First-principles data

bare (10-10) face of beta-Si3N4, surface N atom (bonded to 4 Si; 1.9 Å below the adsorbate-free surface's top heavy atom; one of 3 alike) beside intact adsorbed EtOH, coverage 0.76 × 10¹⁴ cm⁻²; r²SCAN+rVV10 (remark: a bond of the surface opens); minimum bond distance r_min(N–Si) 1.84 Å; largest bond length d(N–Si) 2.09 Å